DFT results

crystal, symmetry, system, method, remark, result
Na2MgZrSeS3, #12, "C2/m chemical order, 50% hetero-pairs", DFT-PBEsol, -, computed energy gap 0.95 eV
ZnTi2Te4, C2/m, -, PET-OMat-S (machine-learned potential), -, heat of formation -0.56 eV per atom
InAlO3, #161, "(10-10) biaxial strain, ε = -2%", DFT (r2SCAN), -, unit-cell parameter c 13.07 Å; crystal density 6.363 g/cm3; mean NN distance 1.911 Å; shortest In–X distance (X in the first shell) 2.078 Å; largest In–ligand distance in the first coordination shell 2.310 Å; out-of-plane strain ε_⊥ for the (10-10) orientation 1.386 %
Sn3HfSSe7, #8, -, mBEEF, doubtful: it includes the strain energy of another functional's geometry, heat of formation -0.58 eV per atom
hexagonal tantalum diboride, -, "(10-10) biaxial strain, ε = +3%", TM, -, R(589 nm) 71.42 %; index of refraction n for 589 nm light 1.952; optical extinction coefficient at a wavelength of 589 nm 4.314; index of refraction n for 193 nm light 2.168; optical extinction coefficient at a wavelength of 193 nm 2.047
KAuCl4, P21/c, "+2.4% uniaxial strain along [010], other dimensions held", DFT (r2SCAN), -, electron effective mass m* 0.99 m0
Au2GeS3, #44, -, MS-PBEl, doubtful: it relaxed to a cell whose proportions differ from the given one's by over 8%, atomic volume 24.0 Å³/atom
NaCd2InS4, Fmm2, -, B1WC, -, computed energy gap 2.53 eV